First-principles data

Calculations on the reaction Sb (adatom) + Si (top layer) → Sb (top layer) + Si (adatom) (incorporation of an adatom) on adsorbate-free Si(001)-(2×1) strained biaxially by −1.5% in the surface plane (surface supercell of 2.29 nm²) with HSE06-D3(BJ)//r2SCAN+rVV10 (remark: not checked against measurements) yield an incorporation energy (negative if favourable) of -0.34 eV.

With r2SCAN+rVV10, we obtain for the reaction Sb (adatom) + As (top layer) → Sb (top layer) + As (adatom) (incorporation of an adatom) on bare GaAs(110) surface (surface supercell of 1.35 nm²) (remark: not checked against measurements) an incorporation energy (negative if favourable) of 0.37 eV.

With RPBE//r2SCAN+rVV10, we obtain for the reaction Mg (adatom) + Al (top layer) → Mg (top layer) + Al (adatom) (incorporation of an adatom) on clean AlN(10-10) (1.23 nm² cell) (remark: not checked against measurements) an incorporation energy (negative if favourable) of 0.20 eV.

With r2SCAN+rVV10, we obtain for the reaction Bi (adatom) + Sb (top layer) → Bi (top layer) + Sb (adatom) (incorporation of an adatom) on clean Si(001)-2×1 whose outermost atomic layer is Sb (surface supercell of 2.36 nm²) (remark: not checked against measurements; includes a rearrangement of the surface) an incorporation energy (negative if favourable) of 0.21 eV.

With HSE06-D3(BJ)//r2SCAN+rVV10, we obtain for the reaction Si (adatom) + Ga (top layer) → Si (top layer) + Ga (adatom) (incorporation of an adatom) on clean GaP(110) (1.25 nm² cell) (remark: not checked against measurements) an incorporation energy (negative if favourable) of -1.01 eV.

With r2SCAN+rVV10, we obtain for the reaction Ge (adatom) + Al (top layer) → Ge (top layer) + Al (adatom) (incorporation of an adatom) on bare AlN(11-20) surface (surface supercell of 1.07 nm²) (remark: not checked against measurements) an incorporation energy (negative if favourable) of 1.18 eV.

Calculations on the reaction Al (adatom) + Ga (top layer) → Al (top layer) + Ga (adatom) (incorporation of an adatom) on bare GaAs(110) surface (surface supercell of 1.35 nm²) with HSE06-D3(BJ)//r2SCAN+rVV10 (remark: not checked against measurements; includes a rearrangement of the surface) yield an incorporation energy (negative if favourable) of -0.67 eV.

With RPBE//r2SCAN+rVV10, we obtain for the reaction In (adatom) + Ga (top layer) → In (top layer) + Ga (adatom) (incorporation of an adatom) on bare GaN(11-20) surface (surface supercell of 1.14 nm²) (remark: not checked against measurements; includes a rearrangement of the surface) an incorporation energy (negative if favourable) of 1.05 eV.

Calculations on the reaction Te (adatom) + Si (top layer) → Te (top layer) + Si (adatom) (incorporation of an adatom) on clean Si(001)-(2×1) surface (surface supercell of 2.36 nm²) with r2SCAN+rVV10 (remark: not checked against measurements) yield an incorporation energy (negative if favourable) of 0.42 eV.

Calculations on the reaction In (adatom) + Si (top layer) → In (top layer) + Si (adatom) (incorporation of an adatom) on adsorbate-free Si(001)-(2×1) strained biaxially by −3.0% in the surface plane (surface supercell of 2.22 nm²) with RPBE//r2SCAN+rVV10 (remark: not checked against measurements; includes a rearrangement of the surface) yield an incorporation energy (negative if favourable) of 1.04 eV.

Calculations on the reaction Sn (adatom) + Si (top layer) → Sn (top layer) + Si (adatom) (incorporation of an adatom) on adsorbate-free Si(001)-(2×1) strained biaxially by −3.0% in the surface plane (surface supercell of 2.22 nm²) with RPBE//r2SCAN+rVV10 (remark: not checked against measurements) yield an incorporation energy (negative if favourable) of 0.31 eV.

With RPBE//r2SCAN+rVV10, we obtain for the reaction Be (adatom) + In (top layer) → Be (top layer) + In (adatom) (incorporation of an adatom) on bare InN(11-20) surface (surface supercell of 1.40 nm²) (remark: not checked against measurements) an incorporation energy (negative if favourable) of -2.46 eV.

Calculations on the reaction Zn (adatom) + Al (top layer) → Zn (top layer) + Al (adatom) (incorporation of an adatom) on bare AlN(10-10) surface (surface supercell of 1.23 nm²) with ωB97M-V//r2SCAN+rVV10 (remark: not checked against measurements) yield an incorporation energy (negative if favourable) of 1.42 eV.

Calculations on the reaction Sb (adatom) + Ge (top layer) → Sb (top layer) + Ge (adatom) (incorporation of an adatom) on clean Ge(001)-(2×1) surface (surface supercell of 2.56 nm²) with rev-vdW-DF2//r2SCAN+rVV10 (remark: not checked against measurements) yield an incorporation energy (negative if favourable) of -0.30 eV.

With r2SCAN+rVV10, we obtain for the reaction Ga (adatom) + Al (top layer) → Ga (top layer) + Al (adatom) (incorporation of an adatom) on bare AlN(11-20) surface (surface supercell of 1.07 nm²) (remark: not checked against measurements; includes a rearrangement of the surface) an incorporation energy (negative if favourable) of 1.74 eV.

With HSE06-D3(BJ)//r2SCAN+rVV10, we obtain for the reaction Si (adatom) + Ga (top layer) → Si (top layer) + Ga (adatom) (incorporation of an adatom) on bare GaN(11-20) surface (surface supercell of 1.14 nm²) (remark: not checked against measurements) an incorporation energy (negative if favourable) of -2.15 eV.

With r2SCAN+rVV10, we obtain for the reaction Te (adatom) + Ge (top layer) → Te (top layer) + Ge (adatom) (incorporation of an adatom) on clean Ge(001)-(2×1) surface (surface supercell of 2.56 nm²) (remark: not checked against measurements) an incorporation energy (negative if favourable) of -0.11 eV.

Calculations on the reaction Ga (adatom) + As (top layer) → Ga (top layer) + As (adatom) (incorporation of an adatom) on clean Si(001)-2×1 whose outermost atomic layer is As (surface supercell of 2.36 nm²) with r2SCAN+rVV10 (remark: not checked against measurements) yield an incorporation energy (negative if favourable) of -0.17 eV.

Calculations on the reaction P (adatom) + Sb (top layer) → P (top layer) + Sb (adatom) (incorporation of an adatom) on clean Si(001)-2×1 whose outermost atomic layer is Sb (surface supercell of 2.36 nm²) with rev-vdW-DF2//r2SCAN+rVV10 (remark: not checked against measurements; includes a rearrangement of the surface) yield an incorporation energy (negative if favourable) of -0.85 eV.

Calculations on the reaction Be (adatom) + Al (top layer) → Be (top layer) + Al (adatom) (incorporation of an adatom) on bare AlN(10-10) surface (surface supercell of 1.23 nm²) with r2SCAN+rVV10 (remark: not checked against measurements) yield an incorporation energy (negative if favourable) of -0.52 eV.

With rev-vdW-DF2//r2SCAN+rVV10, we obtain for the reaction S (adatom) + Sb (top layer) → S (top layer) + Sb (adatom) (incorporation of an adatom) on clean Si(001)-2×1 whose outermost atomic layer is Sb (surface supercell of 2.36 nm²) (remark: not checked against measurements) an incorporation energy (negative if favourable) of 0.12 eV.

With RPBE//r2SCAN+rVV10, we obtain for the reaction Si (adatom) + Ge (top layer) → Si (top layer) + Ge (adatom) (incorporation of an adatom) on clean Si(001)-2×1 whose outermost atomic layer is Ge (surface supercell of 2.36 nm²) (remark: not checked against measurements) an incorporation energy (negative if favourable) of -0.32 eV.

Calculations on the reaction Se (adatom) + Ge (top layer) → Se (top layer) + Ge (adatom) (incorporation of an adatom) on clean Ge(001)-(2×1) surface (surface supercell of 2.56 nm²) with HSE06-D3(BJ)//r2SCAN+rVV10 (remark: not checked against measurements) yield an incorporation energy (negative if favourable) of 0.02 eV.

Calculations on the reaction P (adatom) + Ge (top layer) → P (top layer) + Ge (adatom) (incorporation of an adatom) on clean Si(001)-2×1 whose outermost atomic layer is Ge (surface supercell of 2.36 nm²) with HSE06-D3(BJ)//r2SCAN+rVV10 (remark: not checked against measurements) yield an incorporation energy (negative if favourable) of -0.56 eV.